DFT results

ωB97M-V//PBE0-D3(BJ) run on gas-phase reaction SiI4 → SiI3 + I finished: ΔH_298K of reaction = 263.0 kJ/mol
GGA-PBEsol run on wurtzite AlN with Mg on 16.7% of the cation sites and Ti on 16.7% of the cation sites, (0001) film at +2% biaxial strain, one quasi-random Al32Mg8Ti8N48 cell, single domain (remark: the same calculation in r2SCAN+rVV10 missed its lab check) finished: d33,f along the film normal = 16.53 pm/V
CCSD(T)//ωB97X-D3(BJ) run on cleavage of the MoO₂–I bond in gas-phase MoO₂I (remark: not checked against measurements; some of this molecule's thresholds have a large triples correction) finished: bond dissociation energy (BDE) at 0 K = 3.24 eV
r2SCAN+rVV10 run on O-adsorbed Al(100) (θ = 6.3 O/nm², initially adsorbate-free surface), reaction O(g) → O(surface), A = 1.27 nm² per surface cell (remark: this method missed its lab check; a rebuilt layer, which a real surface needn't reach) finished: average reaction energy from zero to this coverage = -7.65 eV
HSE06 run on α-Al2O3 in R-3c, interstitial Al, charge 0, spin 1/2, about C3 symmetry, nucleus: Al with 3 O at 1.80 Å and 1 Al at 2.24 Å, part of the defect, 2.42 Å from the atom with the most spin (remark: the state is in doubt; the isotropic part lacks core polarization) finished: isotropic hyperfine parameter a for ²⁷Al = 385 MHz, axial part b of the aluminum-27 hyperfine interaction (A∥ = A_iso + 2b) = 44.0 MHz
HSE06 on r2SCAN geometries run on amorphous InGaO_x (In/Ga = 1/5), O atom (bonded to 3 Ga; 3.95 Å from the defect) at interstitial H (charge -1; as a hydroxyl; nearest metals Ga at 2.4 Å, Ga at 2.4 Å, In at 2.5 Å, In at 2.6 Å and Ga at 3.0 Å) (remark: such values missed their lab check; a learned potential made the glass; metals trap two of the electrons, and in HSE06 such forms are almost never as stable as charge +1) finished: ¹⁷O quadrupole coupling constant (C_Q) = 6.34 MHz
rev-vdW-DF2 run on Co(iPr-dad)2 adsorbed on Si-terminated CoSi2(111), iPr-dad: 1,4-diisopropyl-1,4-diazabutadiene (remark: this method missed its lab check) finished: E_ad (negative = bound) = -1.50 eV, formation energy relative to Co(s), CH₄(g), NH₃(g) and H₂(g) = 14.52 eV
HSE06 run on wurtzite gallium(III) nitride, nearest-neighbor Vac_N–Vac_Ga pair, μ_tot(q = +3) = 1 μB, μ_tot(q = +2) = 2 μB (remark: the spin is unsure; may be a broken-symmetry spin state) finished: (3+/2+) thermodynamic transition level above the valence band edge = 0.12 eV, (3+/2+) thermodynamic transition level below the conduction band edge = 3.09 eV
RPBE//r2SCAN+rVV10 run on Si(111):H with one H per top Si, etch step Cl2(g) → Cl (on a further Si) + Cl (on a further Si), with the surface's Si-Si and Si-Si parted (the first reaction of Cl2 near the Si-Si back bond of (*Si)SiCl3; once the site has reacted with 2 HCl), A = 1.15 nm² per surface cell (remark: r2SCAN+rVV10 missed its lab check on barriers; another bond may react more easily) finished: activation energy from the adsorbed state = 0.95 eV, apparent activation barrier relative to the separated reactants = 1.10 eV, backward reaction barrier = 1.12 eV, overall activation energy, taken as the largest climb from any state to a later one = 1.10 eV
harmonic transition-state theory on optB88-vdW//rev-vdW-DF2 run on CH₃CHCH₂* → CH₃CHCH* + H* on C49 TiSi₂(021) (Si-terminated, a < c < b setting) (remark: the same calculation in rev-vdW-DF2 missed its lab check on barriers; the barrier may be too low, as DFT didn't follow the whole path) finished: log10 k_fwd (s⁻¹) at 200 °C = 4.7, log10 k_fwd (s⁻¹) at 300 °C = 6.1, log10 k_fwd (s⁻¹) at 400 °C = 7.1, log10 of the reverse rate constant in s⁻¹ at 300 °C, per site at unit coverages = 3.2, log10 of the reactive sticking probability at 300 °C = -2.5
DD-RSH-CAM run on 3C-silicon carbide in F4̄3m, Pt_Si center (remark: spin-orbit coupling matters here, and is left out; less sure for a partly filled d or f shell) finished: (2+/+) thermodynamic transition level above the valence band edge = 0.87 eV, (2+/+) thermodynamic transition level below the conduction band edge = 1.58 eV, (+/0) thermodynamic transition level above the valence band edge = 1.36 eV, (+/0) thermodynamic transition level below the conduction band edge = 1.08 eV, (0/−) thermodynamic transition level above the valence band edge = 1.85 eV, (0/−) thermodynamic transition level below the conduction band edge = 0.59 eV
ωB97X-D3(BJ) run on gaseous As(NH2)2, name: diamidoarsenic finished: stockholder (Hirshfeld) charge on As = 0.16 e, Hirshfeld fragment charge of each amide (NH2) ligand = -0.08 e, integrated spin density on the As atom (Hirshfeld partitioning) = 0.77, sum of Hirshfeld atomic spin populations within each NH2 ligand = 0.11
transition-state theory with Eckart tunneling on PW6B95-D3(BJ)//ωB97X-D3(BJ) run on B(CH₃)₃ + Zn(C₂H₅)₂ → B(CH₂CH₃)(CH₃)₂ + Zn(C₂H₅)(CH₃) (gas-phase ligand exchange) (remark: not checked against measurements) finished: log₁₀ of the second-order rate constant (cm³ molecule⁻¹ s⁻¹) in the infinite-pressure limit at 100 °C = -18.7, log₁₀ of the second-order rate constant (cm³ molecule⁻¹ s⁻¹) in the infinite-pressure limit at 200 °C = -18.1, log₁₀ of the second-order rate constant (cm³ molecule⁻¹ s⁻¹) in the infinite-pressure limit at 300 °C = -17.7, log₁₀ of the second-order rate constant (cm³ molecule⁻¹ s⁻¹) in the infinite-pressure limit at 400 °C = -17.3
r2SCAN ΔSCF run on m-hafnia, Tiᵢ center, charge +2, atom: Hf with 7 O at 2.07 to 2.25 Å and 1 Ti at 2.53 Å, 2.5 Å from the defect (remark: such values missed their lab check, which had only other elements; the ground state's spin is unsure; the frozen core may make Hf's shifts 10 to 20% too large) finished: Hf 4f BE shift due to initial-state effects, relative to the perfect lattice = 0.06 eV
r2SCAN ΔSCF on r2SCAN+rVV10 geometries run on clean Mo(110), Cl atom (bonded to Mo, and to 3 Mo of the surface; one of 2 alike) of intact adsorbed MoCl5, at a coverage of 0.89/nm² (remark: its lab check passed, but had no case like this; may be in another magnetic state; at best metastable, as a reacted form is lower) finished: Cl 2p3/2 core-level binding energy (CLBE, Fermi-level reference, aligned to one measured peak) = 199.44 eV
CCSD(T)//ωB97X-D3(BJ) run on the gas-phase dissociative electron attachment e⁻ + SiMe2(NMe2)2 → SiMe2(NMe2) + NMe2⁻ (remark: not checked against measurements) finished: thermochemical threshold at 0 K = 3.65 eV